Simulation summary

| compound | case | method | remark | result |
|---|---|---|---|---|
| an O vacancy near the interface of amorphous Al2O3 on amorphous InGaZn4O7 | 2.6 Å into the amorphous InGaZn4O7 from interface 2, at a site bonded to 3 In | HISS | one site in one model; the glass itself may hold the carrier; not converged with the cell's size; a lower structure may be missing; the same calculation in HSE06 missed its lab check | transition level above valence band of amorphous InGaZn4O7 (+2/0) 3.05 eV |
| H-decorated O vacancy near the interface of amorphous HfO₂ on amorphous InGaZn₄O₇ | depth in a-HfO₂ = 1.8 Å, relative to interface 1 | DFT-r2SCAN | one site in one model; a metastable level in HSE06; includes a wider rearrangement of the stack; the same calculation in HSE06 missed its lab check | transition level above valence band of amorphous InGaZn4O7 (+2/+1) 0.41 eV |